DFT results

Cd$_2$Zn$_8$Se$_3$S$_5$Te$_2$ in C2, No. 5
functional: r²SCAN
mean electron mass: 0.15 m_e

BaCaRh$_2$Ge$_2$ in P4mm, No. 99, substitutional Si impurity at the Ge site (site 2 of 2), substitution level 1/8
functional: MACE-MPA-0 (machine-learned potential)
substitution energy: -0.3 eV

Y3BiO3 in P-1, P substituting for O (site 3 of 3), 1 in 12
functional: r²SCAN
calculated gap between filled and empty levels: 0.000 eV

Ag$_2$In$_2$Sn in P4/mbm, No. 127
functional: PBEsol
volume: 22 Å³/atom

(10$\bar{1}$0) Y$_3$CuAl$_5$ surface in P$\bar{6}$2m, No. 189, d$_{slab}$ = 18.1 Å
functional: vdW-DF3-opt1
remark: doubtful: it includes the strain energy of another functional's geometry
surface energy: 1.5 J/m2

PdNi$_5$Te$_4$Se$_4$ in Imm2, No. 44
functional: r²SCAN
density: 7.240 g/cm³
mean distance to the nearest neighbour: 2.429 Å
lattice constant a: 7.230 Å
lattice constant b: 7.477 Å
lattice constant c: 10.40 Å
mean distance from Se to its 4 nearest neighbours: 2.425 Å

(100) CaZrV$_2$O$_8$ surface in I$\bar{4}$m2, No. 119, d$_{slab}$ = 10.5 Å
functional: HSE06
surface energy: 0.4 J/m2

Ca$_3$InNSb$_2$ in Immm, No. 71, substitutional Te impurity at the Sb site, substitution level 1/10
functional: r²SCAN
lattice constant a: 4.597 Å
lattice constant b: 4.742 Å
lattice constant c: 16.04 Å
mean distance from the doped site to its 9 nearest neighbours: 3.355 Å
change in volume per atom: 0.594 %

Sb2TeSeBr2 in Pm
functional: MACE-MPA-0+D3(BJ) (machine-learned potential)
bulk modulus: 20 GPa

SnSe in P2$_1$/m, No. 11
functional: r²SCAN
calculated band gap: 0.4 eV
experimental value: SnSe (orthorhombic, Pnma): band gap 0.9 eV

Zr3Ti2Ag in P4/mmm, (110) surface, 4.3 Å film
functional: r²SCAN
mean distance to the nearest neighbour: 2.783 Å
distance between the film's outermost nuclei: 2.164 Å
shortest distance between two atoms: 2.743 Å

TaW$_2$Mo in P4/mmm, No. 123
functional: r²SCAN
lattice constant a: 3.188 Å
lattice constant c: 6.402 Å

AgCd$_2$AlS$_4$ in I$\bar{4}$2m, No. 121, substitutional Hg impurity at the Al site, substitution level 1/4
functional: r²SCAN+D3(BJ)-ATM
remark: doubtful: the moment doesn't fit the electron count, so bands are partly filled on this k-mesh
net spin moment of the cell: 0.717 μB
largest spin moment on one atom: 0.083 μB

Ca2Au3Zn6 in P-62m, (10-10) surface, 13.2 Å film
functional: r²SCAN
work function: 3.8 eV

(010) Ga$_3$Al$_3$Sb$_2$PAs$_3$ surface in Cm, No. 8, d$_{slab}$ = 12.3 Å
functional: PBEsol
surface energy: 0.7 J/m2

(11$\bar{2}$0) Mg$_2$STe surface in R3m, No. 160, d$_{slab}$ = 10.6 Å
functional: PBEsol+SOC
ionization energy: 5.4 eV

PuSb in Fm$\bar{3}$m, No. 225
functional: optPBE-vdW
density of states within about 0.2 eV of the Fermi level: 3.533 states/eV per atom
mean Fermi velocity: 0.745 10⁵ m/s
spin polarisation near the Fermi level: 97.44 %
largest spin moment on one atom: 5.057 μB
experimental value: ordered moment 0.75 μB (NaCl type, for Pu, ferromagnetic phase)

ThFeH$_6$ in R$\bar{3}$m, No. 166, substitutional Y impurity at the Th site, substitution level 1/4
functional: TASK
net spin moment of the cell: 1.006 μB
largest spin moment on one atom: 0.465 μB

ThSe$_2$Cl$_2$ in C2/m, No. 12, 2D sheet, 1L
functional: HSE12
calculated band gap: 3.3 eV

Ag$_3$Cu$_2$ in P4/nmm, No. 129
functional: MACE-MPA-0 (machine-learned potential)
lowest optical phonon at the zone centre (negative if imaginary): 39.05 cm⁻¹

Ca$_2$SnO$_4$ in Pbam, No. 55, substitutional Ge impurity at the Sn site, substitution level 1/8
functional: PBEsol
substitution energy: 0.3 eV

RhIn$_2$ in I4/mcm, No. 140, neutral B interstitial, 24-atom cell, Rh-rich growth conditions
functional: HSE06
remark: doubtful: it includes the strain energy of another functional's geometry
defect formation energy: 2.1 eV

(10$\bar{1}$0) SrAgCu$_2$Sb$_2$ surface in P$\bar{3}$m1, No. 164, d$_{slab}$ = 7.6 Å
functional: PET-MAD-S 1.6 (machine-learned potential)
surface energy: 0.8 J/m2

PtCo$_2$CuRuAl$_5$ in Cm, No. 8
functional: r²SCAN
density: 7.344 g/cm³
mean distance to the nearest neighbour: 2.442 Å
lattice constant a: 12.01 Å
lattice constant b: 4.008 Å
lattice constant c: 6.869 Å
β of the conventional cell: 123.1 °

β-GaSe in P6$_3$/mmc, No. 194, substitutional Nb impurity at the Se site, substitution level 1/16
functional: SevenNet-l3i5+D3(BJ) (machine-learned potential)
substitution energy: 3.6 eV

Zr$_2$Ti$_2$GeSi in P4mm, No. 99
functional: PBEsol
density of states within about 0.4 eV of the Fermi level: 0.823 states/eV per atom

Pd8Cu in I4/mmm, (110) surface, 11.5 Å film
functional: r²SCAN+SOC
remark: doubtful: it includes the strain energy of another functional's geometry
surface energy: 1.7 J/m2

(110) TiFe$_2$In surface in P4/mmm, No. 123, d$_{slab}$ = 8.5 Å
functional: CHGNet 0.3.0 (machine-learned potential)
surface energy: 0.9 J/m2

hcp Ag, Nb on a lattice site, 4.17% Nb doping
functional: r²SCAN
density of states within about 0.4 eV of the Fermi level: 0.357 states/eV per atom

ilmenite-type LiNbO$_3$ in R$\bar{3}$, No. 148, substitutional P impurity at the O site, substitution level 1/24
functional: PBEsol
substitution energy: 6.6 eV

LaY$_5$P$_2$As$_4$ in C2/m, No. 12
functional: HSE06
remark: doubtful: it includes the strain energy of another functional's geometry
energy of formation: -1.8 eV/atom

Sr3BiS4 in I4/mmm, (100) surface, 15.0 Å film
functional: MS0
calculated band gap: 0.0 eV